Simulation summary

nitrided SiO2/4H-SiC (polar faces), O vacancy (charge 0; 1.5 Å into the amorphous SiO2 from the interface at the C face (000-1) of 4H-SiC; nearest its centre are Si at 1.4 Å, Si at 1.5 Å and O at 2.4 Å) in a stack; PBEsol on HSE06 geometries (remark: atoms' shifts narrowly missed their lab check; one small model of the interface); initial-state O 1s XPS shift produced by the defect at a single atomic site 2.9 Å from its center: 0.15 eV; initial-state C 1s XPS shift produced by the defect at a single atomic site 3.0 Å from its center: -0.08 eV; initial-state N 1s XPS shift produced by the defect at a single atomic site 3.1 Å from its center: 0.11 eV; defect-induced initial-state Si 2p binding-energy shift averaged over 2 atoms 3.2 Å from the defect center: 0.01 eV; initial-state Si 2p XPS shift produced by the defect at a single atomic site 3.4 Å from its center: -0.12 eV; initial-state Si 2p XPS shift produced by the defect at a single atomic site 3.6 Å from its center: 0.00 eV
amorphous Al2O3 capped with amorphous ZrO2, O vacancy (charge 0; 2.0 Å into the amorphous Al2O3 from the interface; nearest its centre are Al at 1.6 Å, Al at 1.8 Å and Al at 2.2 Å) in a stack; PBEsol on HSE06 geometries (remark: atoms' shifts narrowly missed their lab check; one small model of the interface); defect-induced initial-state O 1s binding-energy shift averaged over 2 atoms 2.5 Å from the defect center: 0.07 eV; initial-state O 1s BE shift due to the defect for the atom with the lower of 2 distinct values 2.8 Å from its center: -0.02 eV; initial-state contribution to the defect-induced O 1s binding-energy shift ΔEB of an individual atom 2.8 Å from the defect center (algebraically higher of 2 distinct shifts at that distance): 0.36 eV; initial-state O 1s BE shift due to the defect for the atom with the lower of 2 distinct values 3.1 Å from its center: 0.03 eV; initial-state contribution to the defect-induced O 1s binding-energy shift ΔEB of an individual atom 3.1 Å from the defect center (algebraically higher of 2 distinct shifts at that distance): 0.21 eV; initial-state O 1s XPS shift produced by the defect at a single atomic site 3.2 Å from its center: -0.02 eV
amorphous SiO2 capped with amorphous HfO2, interstitial O (charge +2; 5.4 Å into the amorphous HfO2 from the interface; nearest its centre are O at 0.0 Å, O at 1.4 Å and O at 1.4 Å) in a stack; PBEsol on HSE06 geometries (remark: atoms' shifts narrowly missed their lab check; one small model of the interface; includes a wider rearrangement of the stack); initial-state O 1s XPS shift produced by the defect at a single atomic site 2.9 Å from its center: -0.10 eV; initial-state Hf 4f BE shift due to the defect for the atom with the lower of 2 distinct values 3.1 Å from its center: 0.08 eV; initial-state contribution to the defect-induced Hf 4f binding-energy shift ΔEB of an individual atom 3.1 Å from the defect center (algebraically higher of 2 distinct shifts at that distance): 0.15 eV; initial-state O 1s BE shift due to the defect for the atom with the lower of 2 distinct values 3.2 Å from its center: -0.01 eV; initial-state contribution to the defect-induced O 1s binding-energy shift ΔEB of an individual atom 3.2 Å from the defect center (algebraically higher of 2 distinct shifts at that distance): 0.21 eV; initial-state Hf 4f BE shift due to the defect for the atom with the lower of 2 distinct values 3.3 Å from its center: 0.11 eV
SiO2/Si(111) stack, Si dangling bond (backed by two O and one Si) (charge 0; spin moment 1 μB; 1.4 Å into the amorphous SiO2 from the interface; nearest its centre are Si at 0.0 Å, O at 1.6 Å and O at 1.7 Å) in a stack; PBEsol on HSE06 geometries (remark: atoms' shifts narrowly missed their lab check; one small model of the interface); initial-state O 1s XPS shift produced by the defect at a single atomic site 3.3 Å from its center: 0.06 eV; initial-state O 1s XPS shift produced by the defect at a single atomic site 3.6 Å from its center: 0.03 eV; initial-state O 1s XPS shift produced by the defect at a single atomic site 3.7 Å from its center: 0.03 eV; initial-state Si 2p XPS shift produced by the defect at a single atomic site 3.7 Å from its center: 0.02 eV; initial-state Si 2p XPS shift produced by the defect at a single atomic site 3.8 Å from its center: 0.01 eV; defect-induced initial-state O 1s binding-energy shift averaged over 3 atoms 3.9 Å from the defect center: 0.02 eV
amorphous InGaZnO4 capped with amorphous Al2O3, O vacancy with added 2 Cl (charge 0; 0.4 Å into the amorphous InGaZnO4 from the interface; nearest its centre are Cl at 0.9 Å, Cl at 2.4 Å and Al at 2.5 Å) in a stack; PBEsol on HSE06 geometries (remark: atoms' shifts narrowly missed their lab check; one small model of the interface; includes a wider rearrangement of the stack); initial-state O 1s XPS shift produced by the defect at a single atomic site 3.3 Å from its center: 0.00 eV; initial-state Zn 2p XPS shift produced by the defect at a single atomic site 3.3 Å from its center: 0.18 eV; initial-state O 1s XPS shift produced by the defect at a single atomic site 3.4 Å from its center: -0.53 eV; initial-state O 1s BE shift due to the defect for the atom with the lower of 2 distinct values 3.5 Å from its center: -0.14 eV; initial-state contribution to the defect-induced O 1s binding-energy shift ΔEB of an individual atom 3.5 Å from the defect center (algebraically higher of 2 distinct shifts at that distance): -0.08 eV; initial-state O 1s XPS shift produced by the defect at a single atomic site 3.8 Å from its center: -0.16 eV
HfO2-on-SiO2 dielectric stack on the (110) surface of silicon, O vacancy (charge +1; spin moment 1 μB; 1.5 Å into the amorphous HfO2 from the SiO2/HfO2 interface nearest the channel's upper face; nearest its centre are Hf at 2.0 Å, Hf at 2.1 Å and Hf at 2.1 Å) in a stack; PBEsol on HSE06 geometries (remark: atoms' shifts narrowly missed their lab check; one small model of the interface); defect-induced initial-state O 1s binding-energy shift averaged over 2 atoms 2.6 Å from the defect center: 0.47 eV; initial-state O 1s XPS shift produced by the defect at a single atomic site 2.7 Å from its center: 0.33 eV; initial-state O 1s BE shift due to the defect for the atom with the lower of 2 distinct values 2.9 Å from its center: 0.22 eV; initial-state contribution to the defect-induced O 1s binding-energy shift ΔEB of an individual atom 2.9 Å from the defect center (algebraically higher of 2 distinct shifts at that distance): 0.43 eV; initial-state O 1s XPS shift produced by the defect at a single atomic site 3.1 Å from its center: 0.14 eV; initial-state Si 2p XPS shift produced by the defect at a single atomic site 3.5 Å from its center: 0.29 eV
Al0.25Ga0.75N(0001)–Al2O3 interface structure, O vacancy (charge +2; 1.7 Å into the amorphous Al2O3 from the interface at the N face (000-1) of Al0.25Ga0.75N; nearest its centre are O at 1.4 Å, Al at 1.9 Å and Al at 2.1 Å) in a stack; PBEsol on HSE06 geometries (remark: atoms' shifts narrowly missed their lab check; one small model of the interface; the glass has partly ordered; includes a wider rearrangement of the stack); initial-state O 1s XPS shift produced by the defect at a single atomic site 3.3 Å from its center: 1.22 eV; initial-state Al 2p XPS shift produced by the defect at a single atomic site 3.3 Å from its center: 1.44 eV; initial-state Al 2p XPS shift produced by the defect at a single atomic site 3.4 Å from its center: 1.09 eV; initial-state O 1s XPS shift produced by the defect at a single atomic site 3.4 Å from its center: 0.47 eV
nitrided GeO2 film on the Ge(001) substrate, Ge dangling bond (backed by three O) with P in place of the Ge (charge 0; 5.1 Å into the amorphous GeO2 from the interface; nearest its centre are P at 0.0 Å, O at 1.6 Å and O at 1.6 Å) in a stack; PBEsol on HSE06 geometries (remark: atoms' shifts narrowly missed their lab check; one small model of the interface); defect-induced initial-state O 1s binding-energy shift averaged over 3 atoms 1.6 Å from the defect center: 0.27 eV; initial-state Ge 2p XPS shift produced by the defect at a single atomic site 2.9 Å from its center: 0.16 eV; initial-state Ge 2p XPS shift produced by the defect at a single atomic site 3.0 Å from its center: 0.17 eV; initial-state O 1s XPS shift produced by the defect at a single atomic site 3.1 Å from its center: -0.02 eV; initial-state Ge 2p XPS shift produced by the defect at a single atomic site 3.2 Å from its center: 0.16 eV; initial-state O 1s BE shift due to the defect for the atom with the lower of 2 distinct values 3.3 Å from its center: -0.04 eV
amorphous SiO2 with an orthorhombic Hf0.5Zr0.5O2(100) overlayer, interstitial H (charge +1; 2.1 Å into the amorphous SiO2 from the interface; nearest its centre are H at 0.0 Å, O at 1.0 Å and O at 2.1 Å) in a stack; PBEsol on HSE06 geometries (remark: atoms' shifts narrowly missed their lab check; one small model of the interface; the alloy is an ordered stand-in); defect-induced ΔEB(O 1s) (initial state, averaged over 2 atoms 3.5 Å from the defect center, higher of 2 distinct values there): 0.30 eV; initial-state Si 2p XPS shift produced by the defect at a single atomic site 3.5 Å from its center: 0.27 eV; initial-state O 1s XPS shift produced by the defect at a single atomic site 3.6 Å from its center: 0.24 eV
amorphous Al2O3 on amorphous In3GaZn2O8, Al on In's site with added H (charge +1; 6.9 Å into the amorphous In3GaZn2O8 from the interface; nearest its centre are O at 1.0 Å, Al at 1.4 Å and H at 1.4 Å) in a stack; PBEsol on HSE06 geometries (remark: atoms' shifts narrowly missed their lab check; one small model of the interface); initial-state O 1s XPS shift produced by the defect at a single atomic site 2.8 Å from its center: 0.54 eV; defect-induced initial-state In 3d binding-energy shift averaged over 2 atoms 2.9 Å from the defect center: 0.41 eV; initial-state O 1s XPS shift produced by the defect at a single atomic site 3.0 Å from its center: 0.23 eV; initial-state Zn 2p XPS shift produced by the defect at a single atomic site 3.2 Å from its center: 0.25 eV; initial-state O 1s XPS shift produced by the defect at a single atomic site 3.3 Å from its center: 0.13 eV; initial-state In 3d XPS shift produced by the defect at a single atomic site 3.3 Å from its center: 0.26 eV
bilayer model 2 of a-SiO2 on top of a-InGaZnO4, O vacancy with added F (charge +1; 3.5 Å into the amorphous InGaZnO4 from the interface; nearest its centre are F at 0.0 Å, Ga at 2.1 Å and Zn at 2.1 Å) in a stack; PBEsol on HSE06 geometries (remark: atoms' shifts narrowly missed their lab check; one small model of the interface); initial-state contribution to the defect-induced O 1s binding-energy shift ΔEB of an individual atom 3.0 Å from the defect center (algebraically higher of 2 distinct shifts at that distance): 0.38 eV; initial-state O 1s XPS shift produced by the defect at a single atomic site 3.2 Å from its center: 0.22 eV; initial-state O 1s BE shift due to the defect for the atom with the lower of 2 distinct values 3.3 Å from its center: 0.32 eV; initial-state contribution to the defect-induced O 1s binding-energy shift ΔEB of an individual atom 3.3 Å from the defect center (algebraically higher of 2 distinct shifts at that distance): 0.45 eV; initial-state O 1s CLS due to the defect, average of 2 atoms at r = 3.4 Å from the defect center, the 3rd highest of 3 sets at that distance: 0.31 eV; defect-induced O 1s core-level binding energy shift (initial-state approximation, single atom at 3.4 Å from the defect centre, 2nd highest in value of 3 groups there): 0.36 eV
amorphous HfO2 on amorphous InGaZnO4, interstitial H (charge +1; 4.0 Å into the amorphous InGaZnO4 from the interface; nearest its centre are H at 0.0 Å, O at 1.0 Å and O at 1.5 Å) in a stack; PBEsol on HSE06 geometries (remark: atoms' shifts narrowly missed their lab check; one small model of the interface); defect-induced initial-state O 1s binding-energy shift averaged over 2 atoms 3.5 Å from the defect center: 0.20 eV
stack of ZrO2 (monoclinic, (010) orientation) between TiN(001) electrodes with its oxygen content raised by 5.5 atoms/nm², La on Ti's site (0.6 Å outside the electrode's outer plane; nearest its centre are La at 0.0 Å, O at 2.2 Å and N at 2.3 Å) in a stack; PBEsol on r2SCAN geometries (remark: atoms' shifts narrowly missed their lab check; one small model of the interface); initial-state O 1s XPS shift produced by the defect at a single atomic site 2.2 Å from its center: -0.38 eV; initial-state N 1s XPS shift produced by the defect at a single atomic site 2.3 Å from its center: -0.52 eV; initial-state N 1s XPS shift produced by the defect at a single atomic site 2.4 Å from its center: -0.50 eV; defect-induced initial-state N 1s binding-energy shift averaged over 2 atoms 2.6 Å from the defect center: -0.36 eV; initial-state N 1s XPS shift produced by the defect at a single atomic site 2.8 Å from its center: -0.13 eV; initial-state O 1s XPS shift produced by the defect at a single atomic site 2.9 Å from its center: 0.11 eV
amorphous In3GaZn2O8 capped with amorphous HfO2, interstitial O (charge 0; 2.8 Å into the amorphous HfO2 from the interface; nearest its centre are O at 0.0 Å, Hf at 2.1 Å and Hf at 2.2 Å) in a stack; PBEsol on HSE06 geometries (remark: atoms' shifts narrowly missed their lab check; one small model of the interface; includes a wider rearrangement of the stack; atoms move off their sites); initial-state O 1s XPS shift produced by the defect at a single atomic site 2.8 Å from its center: -0.04 eV; initial-state O 1s XPS shift produced by the defect at a single atomic site 2.9 Å from its center: -0.01 eV; initial-state Hf 4f XPS shift produced by the defect at a single atomic site 2.9 Å from its center: -0.11 eV; initial-state O 1s XPS shift produced by the defect at a single atomic site 3.0 Å from its center: 0.00 eV; initial-state O 1s XPS shift produced by the defect at a single atomic site 3.3 Å from its center: -0.02 eV; defect-induced initial-state O 1s binding-energy shift averaged over 2 atoms 3.4 Å from the defect center: 0.03 eV
monoclinic HfO2(010) between W(110) electrodes with 5.6 more O per nm², interstitial H (1.3 Å outside the electrode's outer plane; nearest its centre are H at 0.0 Å, W at 1.9 Å and W at 1.9 Å) in a stack; PBEsol on r2SCAN geometries (remark: atoms' shifts narrowly missed their lab check; one small model of the interface); initial-state O 1s XPS shift produced by the defect at a single atomic site 2.9 Å from its center: 0.03 eV; initial-state W 4f XPS shift produced by the defect at a single atomic site 2.9 Å from its center: 0.02 eV; initial-state W 4f XPS shift produced by the defect at a single atomic site 3.0 Å from its center: -0.01 eV; initial-state O 1s XPS shift produced by the defect at a single atomic site 3.1 Å from its center: -0.01 eV; initial-state O 1s XPS shift produced by the defect at a single atomic site 3.4 Å from its center: 0.13 eV; initial-state Hf 4f XPS shift produced by the defect at a single atomic site 3.4 Å from its center: 0.01 eV
ZrO2/SiO2 on Si(001), interstitial H (charge +1; 1.0 Å into the amorphous SiO2 from the Si/SiO2 interface at the channel's upper face; nearest its centre are H at 0.0 Å, O at 1.0 Å and O at 1.7 Å) in a stack; PBEsol on HSE06 geometries (remark: atoms' shifts narrowly missed their lab check; one small model of the interface); initial-state O 1s XPS shift produced by the defect at a single atomic site 1.0 Å from its center: 2.30 eV; initial-state O 1s XPS shift produced by the defect at a single atomic site 1.7 Å from its center: 0.98 eV; initial-state Si 2p BE shift due to the defect for the atom with the lower of 2 distinct values 2.3 Å from its center: 0.38 eV; initial-state contribution to the defect-induced Si 2p binding-energy shift ΔEB of an individual atom 2.3 Å from the defect center (algebraically higher of 2 distinct shifts at that distance): 0.85 eV; initial-state O 1s XPS shift produced by the defect at a single atomic site 2.4 Å from its center: 0.66 eV; initial-state Si 2p XPS shift produced by the defect at a single atomic site 2.4 Å from its center: 0.81 eV